Simulation summary

[r²SCAN+rVV10 on rev-vdW-DF2 geometries] uncoated NiAl(110) substrate, ordered monolayer of the alkyne C14H26 (R-C≡CH → RCC* + ½ H2, R = dodecyl), 3.46 molecules per nm², 2 per cell (remark: this kind of calculation missed its lab check; such changes were mostly too negative): change in work function after coating (Δφ) = -1.50 eV
[BEEF-vdW on rev-vdW-DF2 geometries] bare AlN(10-10), ordered monolayer of the amine C4H11N (R-NH2 → RNH2*, R = butyl), 3.24 molecules per nm², 1 per cell (remark: this kind of calculation missed its lab check; such changes were mostly too negative; protons moved, so the layer isn't quite the equation's product): work function shift relative to the uncoated surface, from the vacuum potential step in the absence of band bending = -0.18 eV
[optB88-vdW on rev-vdW-DF2 geometries] bare Ir(111), ordered monolayer of the phosphonic acid C6H7O3P (R-PO(OH)2 → RPO3* + H2, R = phenyl), 5.24 molecules per nm², 2 per cell (remark: this kind of calculation missed its lab check; such changes were mostly too negative; noisy by about 0.05 eV): change in work function after coating (Δφ) = -2.13 eV
[r²SCAN+rVV10 on rev-vdW-DF2 geometries] bare Rh(111) substrate, ordered monolayer of the alkyne C8H6 (R-C≡CH → RCC* + ½ H2, R = phenyl), 4.02 molecules per nm², 2 per cell (remark: this kind of calculation missed its lab check; such changes were mostly too negative): change in work function after coating (Δφ) = -1.41 eV
[rev-vdW-DF2] bare Cu(100) substrate, ordered monolayer of the carboxylic acid C8H8O2 (R-COOH → RCOO* + ½ H2, R = benzyl), 4.51 molecules per nm², 2 per cell (remark: this kind of calculation missed its lab check; such changes were mostly too negative): change in work function after coating (Δφ) = -0.65 eV
[optB88-vdW on rev-vdW-DF2 geometries] bare Ru(0001) substrate, ordered monolayer of the phosphonic acid C6H2F5O3P (R-PO(OH)2 → RPO3H* + ½ H2, R = pentafluorophenyl), 3.17 molecules per nm², 2 per cell (remark: this kind of calculation missed its lab check; such changes were mostly too negative; noisy by about 0.05 eV): change in work function after coating (Δφ) = -0.74 eV
[optB88-vdW on rev-vdW-DF2 geometries] bare anatase TiO2(101), ordered monolayer of the alcohol C8H18O (R-OH → RO* + H*, R = octyl, H* on a surface anion), 3.45 molecules per nm², 2 per cell (remark: this kind of calculation missed its lab check; such changes were mostly too negative; protons moved, so the layer isn't quite the equation's product): work function shift relative to the uncoated surface, from the vacuum potential step in the absence of band bending = -1.83 eV
[rev-vdW-DF2] adsorbate-free wurtzite-structure ZnO(10-10), ordered monolayer of the alcohol C12H26O (R-OH → RO* + H*, R = dodecyl, H* on a surface anion), 3.98 molecules per nm², 2 per cell (remark: this kind of calculation missed its lab check; such changes were mostly too negative; protons moved, so the layer isn't quite the equation's product): work function shift relative to the uncoated surface, from the vacuum potential step in the absence of band bending = -0.99 eV
[BEEF-vdW on rev-vdW-DF2 geometries] bare Ag(111) substrate, ordered monolayer of the thiol C6HF5S (R-SH → RS* + ½ H2, R = pentafluorophenyl), 3.47 molecules per nm², 2 per cell (remark: this kind of calculation missed its lab check; without the metal adatoms that real thiolates bind; such changes were mostly too negative): change in work function after coating (Δφ) = 1.15 eV
[r²SCAN+rVV10 on rev-vdW-DF2 geometries] bare Nb(110) substrate, ordered monolayer of the amine C12H27N (R-NH2 → RNH2*, R = dodecyl), 3.72 molecules per nm², 2 per cell (remark: this kind of calculation missed its lab check; such changes were mostly too negative): change in work function after coating (Δφ) = -2.48 eV